Simulation summary

* AuLaBaS3 (space group #63): r2SCAN+rVV10 calculated least direct gap with spin-orbit coupling 2.08 eV
* AcInP2O8 (space group #147): r2SCAN calculated least direct gap with spin-orbit coupling 5.42 eV
* Sn2PdRuNb2 (space group #122): r2SCAN calculated least direct gap with spin-orbit coupling 0.81 eV
* Tl3LiSe2 (space group #12): r2SCAN+rVV10 calculated least direct gap with spin-orbit coupling 1.46 eV
* YbRb4I6 (space group #167): r2SCAN+rVV10 calculated least direct gap with spin-orbit coupling 0.41 eV
* ScHgTlBr6 (space group #149): r2SCAN+rVV10 calculated least direct gap with spin-orbit coupling 2.15 eV
* MgAc2GeO6 (space group #123): r2SCAN calculated least direct gap with spin-orbit coupling 4.42 eV
* Bi2Ba4S (space group #12): r2SCAN+rVV10 calculated least direct gap with spin-orbit coupling 0.21 eV
* NbOI2Cl (space group #5): r2SCAN+rVV10 calculated least direct gap with spin-orbit coupling 1.23 eV
* CuNa4KO2Te (space group #123): r2SCAN calculated least direct gap with spin-orbit coupling 1.89 eV
* TlF3 (space group #204): r2SCAN calculated least direct gap with spin-orbit coupling 2.18 eV
* Sc2NiPtSb2 (space group Pm): r2SCAN calculated least direct gap with spin-orbit coupling 0.31 eV
* AuPbLiS2 (space group #13): r2SCAN calculated least direct gap with spin-orbit coupling 1.37 eV
* C6H10Cl6N4Sn (space group #14): r2SCAN+rVV10 calculated least direct gap with spin-orbit coupling 3.13 eV
* NH4YbCl3 (space group #146): r2SCAN calculated least direct gap with spin-orbit coupling 0.12 eV
* Rb3HI2 (space group P-3m1): r2SCAN+rVV10 calculated least direct gap with spin-orbit coupling 3.91 eV